First-principles data

| Compound | Symmetry | Case | Functional | Remark | Result | measured |
|---|---|---|---|---|---|---|
| Zn$_2$PdO$_4$ | Imma, orthorhombic | - | r2SCAN | - | calculated band gap 0.2 eV | - |
| BaMg$_2$Sb$_2$ | P-3m1, trigonal | - | HSE06 | - | electronic contribution to the dielectric constant 8.77; optical refractive index 2.96; birefringence magnitude 0.009; reflectivity below the band gap 0.245; electronic polarizability 27.7 Å³ per formula unit | - |
| NaH$_2$PO$_4$·H$_2$O | Pna2$_1$, orthorhombic | - | r2SCAN | - | hull distance 1 meV/atom; atomisation energy per atom 4.23 eV per atom; theoretical density 2.11 g/cc | density 2.04 g/cm³ (given as specific gravity) |
| Ba$_3$GeO$_4$ | Pmn2$_1$, orthorhombic | hole-type charge carriers | HSE06 with spin–orbit coupling | - | thermopower at 300 K for a doping level of 1e+18 cm⁻³ 552 μV K⁻¹; thermopower at 300 K for a doping level of 1e+19 cm⁻³ 355 μV K⁻¹; thermopower at 300 K for a doping level of 1e+20 cm⁻³ 172 μV K⁻¹; thermopower at 300 K for a doping level of 1e+21 cm⁻³ 58 μV K⁻¹ | - |
| Mg2ZnO3 | P-3m1 | - | r2SCAN | - | electronic contribution to the dielectric constant 3.46; ε$_{ionic}$ 10.1; optical refractive index 1.86; birefringence magnitude 0.018; reflectivity below the band gap 0.090; electronic polarizability 6.09 Å³ per formula unit | - |
| Mg$_4$VO$_5$ | I4/m, tetragonal | T = 600 K | r²SCAN+U | - | frequency ω at which the normalized cumulative κ$_L$ reaches 50% 142 1/cm; frequency ω at which the normalized cumulative κ$_L$ reaches 90% 331 1/cm | - |
| CoMn$_2$SiO$_4$ | Cm, monoclinic | - | r²SCAN+U and HSE06 | - | elastic stiffness C11 133 GPa; elastic stiffness C12 90.3 GPa; elastic stiffness C13 90.8 GPa; elastic stiffness C22 195 GPa; elastic stiffness C23 92.0 GPa; elastic stiffness C33 108 GPa | - |
| ordered Ba$_{1.5}$Ca$_{0.5}$Si | Ibam, orthorhombic | - | r2SCAN | without LO-TO splitting | highest-frequency Γ mode without LO–TO splitting 229 1/cm | - |